Calculated properties

Crystal & Space group & Method & Formation energy referenced to the Fm$\bar{3}$m phases of HfSi and HfGe [meV atom⁻¹] \\
\hline
Hf4SiGe3 & Pm-3m & RPA@r²SCAN & -7.454 \\